1. Ti5Al2CN2 in R-3m, (10-11) surface: DFT (r2SCAN) surface energy 2.13 J/m2
2. (0001)-oriented Sr2AsBr surface in R-3m: r2SCAN+rVV10 surface energy 0.46 J/m2
3. (210)-oriented MnFeGa surface in Pnma: DFT (r2SCAN) surface energy 1.66 J/m2
4. (100)-oriented thiospinel MnSc2S4 surface: DFT (r2SCAN) (remark: may be polar) surface energy 0.85 J/m2
5. PKU-5 (Al4B6O15), (4-3-11) surface: r2SCAN+rVV10 surface energy 1.47 J/m2
6. (201)-oriented ullmannite-type NiSbSe surface, spin polarisation off: DFT (r2SCAN) surface energy 0.60 J/m2
7. (100)-oriented V-phase Sc2AlSi2 surface: r2SCAN+rVV10 surface energy 1.58 J/m2
8. InSbF6 in R-3, (01-12) surface: r2SCAN+rVV10 surface energy 0.13 J/m2
9. (30-1)-oriented Ti5Os surface in C2/m: DFT (r2SCAN) surface energy 2.28 J/m2
10. Zn3BeTe4 in I-42m, (001) surface: DFT (r2SCAN) surface energy 0.52 J/m2
11. (103)-oriented manganese selenogallate surface in I-4: DFT (r2SCAN) surface energy 0.54 J/m2
12. (120)-oriented Li2CdSnSe4 surface in Pmn21: r2SCAN+rVV10 surface energy 0.36 J/m2
13. (110)-oriented W-phase YMgZn2 surface: DFT (r2SCAN) surface energy 1.23 J/m2
14. (100)-oriented YSb3Te6 surface in P21/m: r2SCAN+rVV10 surface energy 0.28 J/m2
15. Zr8N5 in R-3m, (0001) surface: DFT (r2SCAN) surface energy 2.21 J/m2
16. (061)-oriented Mg7In5 surface in Cmmm: DFT (r2SCAN) surface energy 0.54 J/m2